DFT results

With HSE06, we obtain for Cs2Hg2ZnSnSb4 (P42/mcm) a total magnetic moment per atom of 0.00 Bohr magnetons per atom.
With r2SCAN+rVV10, we obtain for AsGaGe (Pmn2_1) a ΔHf of -0.27 eV/atom.
Calculations on La2(SeO3)2(SeO4) (C2/c) with r²SCAN yield a mass density of 5.01 g/cm^3, an energy above the convex hull of competing phases of -11 meV per atom and a cohesive energy of 4.86 eV/atom.
Calculations on MgIn4P4Te (P1) with r2SCAN+rVV10 yield a theoretical band gap of 1.35 eV.
With HSE06, we obtain for ordered TaPtIn0.5Ga0.5 (P-4m2) (temperature: 300) a κL,c (300 K, BTE, HSE06) of 17.03 W/mK.
Calculations on a (110)-oriented surface of MoSiV2 (P4_2/mmc) with r²SCAN yield a surface energy γ of 2.93 J/m^2.
Calculations on La2O3 (lanthanum(III) oxide) (R-3c) with HSE06 yield a total magnetic moment per atom of 0.00 Bohr magnetons per atom.
With r²SCAN, we obtain for the (311) surface of zinc-blende BP (F-43m) (remark: may be polar) a surface energy γ of 2.20 J/m^2.